{"formula": "baddeleyite-type HfO₂", "case": "interstitial gold (Auᵢ), net spin 0 μB at charge +3 and 1 μB at charge +2", "xc": "HISS", "remark": "one charge is never the lowest (negative U); such values missed their lab check", "Franck–Condon shift d_FC in charge state +3, from the geometry of charge state +2 [eV]": 1.42, "dimensionless Huang–Rhys coupling constant S for the defect relaxing in charge state +3 from its charge +2 geometry": 26, "effective mode energy in charge state +3, one-dimensional +3/+2 configuration coordinate [meV]": 49, "Franck–Condon shift d_FC in charge state +2, from the geometry of charge state +3 [eV]": 1.54, "dimensionless Huang–Rhys coupling constant S for the defect relaxing in charge state +2 from its charge +3 geometry": 31, "effective mode energy in charge state +2, one-dimensional +3/+2 configuration coordinate [meV]": 45}